First-principles data

Formula; Case; Functional; Remark; Heaped or upright minus flat-lying energy difference [eV]
a 2-atom Nb cluster on θ-TaN(0001), with a full layer of NH in the places of the next N; unreacted with the surface; r2SCAN+rVV10; "this method missed its lab check; rests on an intact structure that is metastable against reacting with the surface; the program warned about an electronic state; the slab's magnetism may be an artefact; an idealized termination"; 2.19
a 2-atom Zn cluster on bare RuO2(110); unreacted with the surface; r2SCAN+rVV10; "this method missed its lab check; the slab's magnetism may be an artefact"; 1.80
Sn_4 adsorbed on 4H-SiC(0001) precovered with 1 ML of H (one atop each topmost Si); unreacted adsorbed state; HSE06+D3(BJ)//r2SCAN+rVV10; the same calculation in r2SCAN+rVV10 missed its lab check; 0.42
a 4-atom Ag cluster on α-cristobalite SiO2(101) with 2.4 OSiMe3 and 2.4 OH per nm²; unreacted with the surface; r2SCAN+rVV10; "this method missed its lab check; may include a change of the surface itself; an atom lies within the surface; the flat form isn't level"; 0.01
a 6-atom Cu cluster on bare IrO2(110); unreacted with the surface; r2SCAN+rVV10; "this method missed its lab check; the program warned about an electronic state; the thin slab distorts"; 0.73
a 6-atom Bi cluster on β-Si3N4(10-10) with 4.5 NH2 and 4.5 NH per nm²; unreacted with the surface; DFT-PBEsol; the same calculation in r2SCAN+rVV10 missed its lab check; -1.98
clean GaN(10-10) surface with an adsorbed Zn_3 cluster; unreacted adsorbed state; rev-vdW-DF2; "the same calculation in r2SCAN+rVV10 missed its lab check; the flat form isn't level"; 0.45
a 4-atom Re cluster on monolayer WS2; unreacted with the surface; r2SCAN+rVV10; "this method missed its lab check; rests on an intact structure that is metastable against reacting with the surface"; -1.18
Sn_3 on single-layer MoSe2; unreacted adsorbed state; r2SCAN+rVV10; this method missed its lab check; 0.31
graphene-supported Zn_4 cluster; unreacted adsorbed state; rev-vdW-DF2; the same calculation in r2SCAN+rVV10 missed its lab check; -0.31
Co_5/Si(100)-p(2×2), clean, asymmetric dimers; unreacted adsorbed state; rev-vdW-DF2; "the same calculation in r2SCAN+rVV10 missed its lab check; an atom lies within the surface; rests on an intact structure that is metastable against reacting with the surface; the flat form isn't level"; -0.35
clean RuAl(110) surface with an adsorbed Bi_3 cluster; unreacted adsorbed state; r2SCAN+rVV10; "this method missed its lab check; the program warned about an electronic state; the slab's magnetism may be an artefact; the heaped form may be barely stable, or a saddle"; 2.88
clean GaAs(110) surface with an adsorbed Bi_3 cluster; unreacted adsorbed state; r2SCAN+rVV10; this method missed its lab check; 0.75
Nb5 cluster on Rh(111); unreacted adsorbed state; RPBE; the same calculation in r2SCAN+rVV10 missed its lab check; 0.89
a 5-atom Nb cluster on a free monolayer of MoS2, with one top S in 16 missing; unreacted with the surface; r2SCAN+rVV10; "this method missed its lab check; rests on an intact structure that is metastable against reacting with the surface; the flat form isn't level"; -0.59
In_4 cluster on Mo(110) with a 1/2 ML (2×1) O overlayer in threefold hollows; unreacted adsorbed state; RPBE; the same calculation in r2SCAN+rVV10 missed its lab check; 0.37